Computed values

Crystal  System  Theory  Remark  d(Ir–H) [Å]  d(Ir–O) [Å]  Minimum Ir–Ir bond length [Å]  Upper end of the Ir–Ir bond-length range [Å]
Ir(111) with one fcc-bound O atom per four top-layer Ir atoms (2×2 periodicity)  surface Ir atom (bonded to H, O and 9 Ir; 1.2 Å below the adsorbate-free surface's top heavy atom) beside reacted B2H6 (split into B2H4 (on Ir and O) and 2 × H (on Ir)), surface concentration Γ = 0.98 nm⁻²  r2SCAN+rVV10  other products may be lower  1.80  2.06  2.65  2.81